According to RPBE//rev-vdW-DF2, the loss of one H atom from adsorbed N$_2$H$_4$ to the Mo(110) surface, leaving NH$_2$NH* and H*, at an oxygen precoverage of 10.7 atoms per nm² (1.12 nm² of surface per periodic cell) (remark: not checked against measurements; the layer rearranges into a lower form than its reference; the layer has a lower arrangement that the search missed) has a reaction energy (each species adsorbed separately) of -0.65 eV.
According to PBEsol on r2SCAN geometries, an extra Sn atom in amorphous Si3N4 (Fermi level at mid-gap) (remark: not checked against measurements; a learned potential made the glass; no lower charge was tried; the guest binds to a flaw of the glass in some cells; this method may prefer other sites) has a most stable charge state of 0.00 e.
At the PBEsol + non-self-consistent spin-orbit coupling on rescaled r2SCAN geometries level, a substrate-free layer, 1.06 nm thick, parallel to the (110) plane of IrAl (Pm-3m, #221) (5-atomic-layer slab, ordered H adsorption on the top side at a coverage of 7.9 × 10¹⁴ atoms/cm², conduction along [1-10] at 300 K) (remark: not checked against measurements) shows a ballistic conductance per width of 5.73 G₀/nm, a ballistic conductance per cross-sectional area of 0.420 ×10¹⁵ S/m², a ratio to the bulk's ballistic conductance per area of 1.37, a ratio to the bulk's conductivity (at the same constant relaxation time) of 1.43 and a ratio to the clean film's ballistic conductance (along the same crystal direction) of 1.10.
According to HSE, Te-alloyed polar Pca2₁ Hf$_{0.5}$Zr$_{0.5}$O$_2$ with Te on 3.12% of cation sites (0 GPa, Zr$_{16}$Hf$_{15}$TeO$_{64}$ quasirandom supercell, single configuration) has a mean static permittivity (at fixed strain) of 23.3, a static permittivity along the long axis a (at fixed strain) of 20.8, a static permittivity along b (at fixed strain) of 25.3 and a static permittivity along the polar axis c (at fixed strain) of 23.9.
According to optB88-vdW//rev-vdW-DF2, the reaction Al(iPr-amd)(C2H5)2* → Al(iPr-amd)(C2H5)* + C2H5* on Al/Co-terminated CoAl(110) (iPr-amd: N,N'-diisopropylacetamidinate) (remark: the same calculation in rev-vdW-DF2 missed its lab check; the saddle has no imaginary mode on a rigid slab) has an activation barrier from the adsorbed reactant of 0.31 eV and an energy of the transition state relative to the gas-phase reactant of -1.15 eV.
At the HSE06 on r2SCAN geometries level, C on N's site at the prismatic stacking fault on (11-20) in AlN (P63mc) (with a shift of 1/2[1-101], charge -1) (remark: not checked against measurements) shows a segregation energy (on the site nearest the fault plane, negative if bound) of 0.075 eV and a segregation energy (on the lowest site near the fault, negative if bound) of -0.004 eV.
According to r2SCAN+rVV10 on rescaled r2SCAN geometries, interstitial H in V (Im-3m) (most stable site, H next to 4 V, H taken from H2 gas) (remark: run without spin, though r2SCAN would give the crystal moments) has a solution energy (without zero-point energy) of -0.50 eV and a solution energy (with zero-point energy from r2SCAN) of -0.38 eV.
According to optB88-vdW//rev-vdW-DF2, SiF$_3$N(CH$_3$)$_2$* dissociation to N(CH$_3$)$_2$* + SiF$_3$* on Si-terminated MoSi$_2$(112) (tetragonal phase) (remark: not checked against measurements) has a reaction energy (each species adsorbed separately) of -0.61 eV.
At the optB88-vdW//rev-vdW-DF2 level, the elementary step CH$_3$C(C)CH$_3$* + * → CH$_3$C(C)CH$_2$* + H* on TaSi$_2$(10-12) with Si termination (remark: the same calculation in rev-vdW-DF2 missed its lab check) shows an activation barrier from the adsorbed reactant of 0.83 eV.
At the r²SCAN level, an O atom (bonded to 2 Ga and 1 Zn at 1.81 to 2.12 Å) in InGaZnO$_4$ (amorphous, low density, 5.24 g/cm³) (defect-free, melt-quenched sample 6) (remark: such values missed their lab check; a learned potential made the glass) shows a quadrupole coupling C_Q of ¹⁷O of 5.55 MHz and a field-gradient asymmetry η of 0.15.
According to HSE06 on r2SCAN geometries, the 30° Shockley partial dislocation in zinc telluride (ZnTe) (F-43m, #216) (Burgers vector b = 1/6⟨112⟩, ξ = ⟨110⟩, glide on (111), lowest-energy core configuration among those tried, dipole supercell, d$_{core}$–core = 21 Å) (remark: not checked against measurements) has a line energy (core, elastic and stacking fault parts, mean of the Te and Zn cores) of 0.272 eV/Å.
At the LAK ΔSCF on r2SCAN geometries level, an N atom (bonded to 5 Ti at 2.12 to 2.23 Å and 1 Hf at 2.16 Å; 2.9 Å from the defect's centre; in the electrode's outer plane) at an N vacancy (in the electrode's outer plane) in a stack of amorphous HfO2 between TiN(001) electrodes (remark: atoms' shifts narrowly missed their lab check; one small model of the interface; the stack has a lower, rebuilt form) shows a core-level N 1s binding energy (from the Fermi level, calibrated to one measured line) of 397.39 eV and a core-level N 1s binding-energy shift (relative to the mean line inside the electrode without the defect) of 0.33 eV.
At the transition-state theory on r2SCAN+rVV10 level, TiCl4 adsorbed on OH-covered Cu$_2$O(100) (5.6 bridging OH per nm²), a model for native Cu oxide (cell footprint 1.43 nm²) (remark: not checked against measurements; includes a rearrangement of the surface) shows a Arrhenius activation energy of molecular desorption (250 °C) of 1.23 eV, a log10 of the prefactor of molecular desorption in s⁻¹ (250 °C) of 16.6, a log10 of the rate constant of molecular desorption in s⁻¹ (150 °C) of 1.8, a log10 of the rate constant of molecular desorption in s⁻¹ (250 °C) of 4.7, a log10 of the rate constant of molecular desorption in s⁻¹ (350 °C) of 6.6 and a log10 of the rate constant of molecular desorption in s⁻¹ (450 °C) of 7.9.
At the transition-state theory with Eckart tunneling on ωB97M-V//ωB97X-D3(BJ) level, the gas-phase reaction Si(CH3)2(N(CH3)2)2 + Si(NH2)4 → Si(CH3)2(N(CH3)2)(NHSi(NH2)3) + HN(CH3)2 (second reactant: a molecular model of an amino group; surface modeled: silicon nitride) (remark: not checked against measurements) shows a log10 of the rate constant in cm³ molecule⁻¹ s⁻¹ (100 °C, high-pressure limit) of -35.4, a log10 of the rate constant in cm³ molecule⁻¹ s⁻¹ (200 °C, high-pressure limit) of -31.4, a log10 of the rate constant in cm³ molecule⁻¹ s⁻¹ (300 °C, high-pressure limit) of -28.8 and a log10 of the rate constant in cm³ molecule⁻¹ s⁻¹ (400 °C, high-pressure limit) of -26.9.
At the HSE level, the zinc-carbon pair (ZnSi–CSi) in diamond cubic silicon (Fd-3m, #227) (overall spin moment 1 μB when the defect charge is -1, 0 μB when it is -2) shows a transition level above valence band (-1/-2) of 0.67 eV and a transition level below conduction band (-1/-2) of 0.47 eV.
At the HSE level, oxygen-vacancy–nitrogen complex near the amorphous SiO$_2$/amorphous InGaZnO$_4$ interface (model no. 2) (0.4 angstroms inside the SiO$_2$ (amorphous) from interface 1) (remark: one site in one model; includes a wider rearrangement of the stack; not checked against measurements) shows a binding energy (positive if bound) relative to a free N atom (charge +1 before and after) of 3.71 eV, a binding energy (positive if bound) relative to a free N atom (charge 0 before and after) of 3.89 eV, a binding energy (positive if bound) relative to a free N atom (Fermi level at the VBM of amorphous InGaZnO4) of 1.99 eV, a binding energy (positive if bound) relative to a free N atom (Fermi level at mid-gap of amorphous InGaZnO4) of 3.41 eV and a binding energy (positive if bound) relative to a free N atom (Fermi level at the CBM of amorphous InGaZnO4) of 5.14 eV.
At the RPBE level, diffusion of the Ni vacancy along the coincidence interface of NiAl(110) with bcc Ta(110) (domain matching at 2:3 surface unit cells, 0° twist, Ta carrying strains of 0.1% and 0.1%) (remark: the same calculation in r2SCAN missed its lab check; an idealized interface) shows a migration barrier (along [001]) of 1.20 eV.
According to vdW-DF2, CH3F adsorbed on bare NiAl(110) (coverage 1.08 per nm², intact) (remark: the same calculation in r2SCAN+rVV10 missed its lab check) has an adsorption energy (negative if bound) of -0.23 eV.
According to ωB97M-V/SMD//B3LYP-D4, the aqueous cleavage of the Ge-Ge bond of GeH2(GeH3)-GeH3 (a cluster model of germanium) by F⁻ (3 further explicit waters, etchant at 1 mol/L, direct path with no adduct) (remark: this method missed its lab check; no saddle was found, so a constrained structure stands in for it) has an electronic energy of the first transition state relative to the separated reactants (Ge-F forms and Ge-Ge breaks) of 83.4 kJ/mol.
At the ωB97M-V without VV10//ωB97X-D3(BJ) level, gaseous Mn(CO)3 (name: tricarbonylmanganese) (remark: not checked against measurements) shows a mean static electronic polarizability of 13.9 Å³.
According to r²SCAN, an In atom (bonded to 6 O; 2.55 Å from the defect) at an O vacancy holding one H (charge -1; as H on metal; the missing O was bonded to 2 In, 1 Ga and 1 Zn; nearest metals In at 2.0 Å, Zn at 2.0 Å, Ga at 2.5 Å, In at 2.6 Å and Zn at 3.1 Å) in amorphous In-Ga-Zn oxide (In:Ga:Zn = 1:3:6) (remark: such values missed their lab check, which had only other elements; a learned potential made the glass; the structure isn't a minimum in HSE06; metals trap two of the electrons, and in HSE06 such forms are almost never as stable as charge +1; includes a lasting rearrangement of the glass) has a quadrupole coupling C_Q of ¹¹⁵In of 187 MHz and a field-gradient asymmetry η of 0.73.
According to PBEsol (partly with r2SCAN force constants) + T-matrix and Boltzmann transport, Cu on Mg's site in MgO (Fm-3m) (charge -1, no free-carrier scattering, 1e20 defects/cm³) (remark: the same calculation in r2SCAN missed its lab check on dopants that give free carriers; the defect's scattering is probably a little low) has a mean phonon-defect scattering rate from the force-constant change alone (2 THz) of 0.44 ns⁻¹, a mean phonon-defect scattering rate from the force-constant change alone (3 THz) of 2.6 ns⁻¹, a mean phonon-defect scattering rate from the force-constant change alone (4 THz) of 56 ns⁻¹, a mean phonon-defect scattering rate from the force-constant change alone (6 THz) of 43 ns⁻¹, a mean phonon-defect scattering rate from the force-constant change alone (8 THz) of 81 ns⁻¹ and a mean phonon-defect scattering rate from the force-constant change alone (12 THz) of 100 ns⁻¹.
At the transition-state theory with Eckart tunneling on ωB97M-V//ωB97X-D3(BJ) level, the ligand redistribution GeCl$_4$(g) + SiH(CH$_3$)$_3$(g) → GeHCl$_3$(g) + SiCl(CH$_3$)$_3$(g) (remark: not checked against measurements) shows a log10 of the reaction probability per collision (100 °C, high-pressure limit) of -24.9, a log10 of the reaction probability per collision (200 °C, high-pressure limit) of -20.7, a log10 of the reaction probability per collision (300 °C, high-pressure limit) of -17.9 and a log10 of the reaction probability per collision (400 °C, high-pressure limit) of -16.0.
At the a collision-limit estimate on CCSD(T)//PBE0-D3(BJ) level, the gas-phase reaction NbF5(AsH3) → NbF5 + AsH3 (remark: not checked against measurements; at the collision or kT/h limit) shows a log10 of an upper bound on the high-pressure rate constant in s⁻¹ (200 °C) of 13.0.